Calculations on Na3TaS4 (sodium tetrathiotantalate) (I-42m, #121) with SCAN0 yield a calculated minimum vertical band gap of 4.968 eV.
Calculations on ZnBe4SeTe4 (Imm2, #44) with DFT-PBEsol yield a calculated minimum vertical band gap of 1.559 eV.
With DSH, we obtain for KAg3HgC6N6 (P312, #149) a calculated minimum vertical band gap of 5.814 eV.
Calculations on Zn3GeS4 (Pmm2, #25) with HISS yield a calculated minimum vertical band gap of 2.658 eV and a hole conductivity effective mass (directional harmonic mean) of 0.745 m0.
Calculations on ordered GaTe0.25Se0.75 (P6_3mc, #186) (+1.5% uniaxial strain along [1-100], other dimensions held) with HSE06@PBE yield a calculated minimum vertical band gap of 0.929 eV.
Calculations on KLuTe4 (P4/nbm) with r²SCANh yield a calculated minimum vertical band gap of 1.610 eV.
With HSE06+D3, we obtain for CS14 (R-3m) (at 2 GPa) a calculated minimum vertical band gap of 3.495 eV and a hole conductivity effective mass (directional harmonic mean) of 2.204 m0.
With HSE06@PBE, we obtain for WSe3 (tungsten triselenide) (P4/mbm, #127) a calculated minimum vertical band gap of 1.430 eV.